First-principles data

HfTi5GaBiH2 [#123] | DFT (PBEsol) | G 29 GPa | Young's modulus of elasticity 82 GPa
Cs2MnO3 [#64] | r2SCAN+U | G 14 GPa | Young's modulus of elasticity 37 GPa
Y5Ga2Pb13 [#123] | DFT (r2SCAN) | G 16 GPa | Young's modulus of elasticity 44 GPa
FeSbTe [#14] | DFT (r2SCAN) | G 63 GPa | Young's modulus of elasticity 147 GPa
AgCuSiTe3 [#9] | r2SCAN+rVV10 | G 20 GPa | Young's modulus of elasticity 55 GPa
LiGa3SnP4 [R3m] | r2SCAN+rVV10 | G 31 GPa | Young's modulus of elasticity 79 GPa
Bi2GeO5 [Cmc21] | DFT (PBEsol) | G 43 GPa | Young's modulus of elasticity 108 GPa
GeSi2 [#138] | DFT (r2SCAN) | G 55 GPa | Young's modulus of elasticity 136 GPa
W5Al3 [P4/mmm] | DFT (r2SCAN) | G 83 GPa | Young's modulus of elasticity 220 GPa
FeAl3N4 [#186] | DFT (r2SCAN) | G 106 GPa | Young's modulus of elasticity 272 GPa
Tl2PdAs4Se6S2 [#2] | r2SCAN+rVV10 | G 9 GPa | Young's modulus of elasticity 24 GPa
Ti4O7 (tetratitanium heptoxide) [#1] | r2SCAN+U | G 81 GPa | Young's modulus of elasticity 213 GPa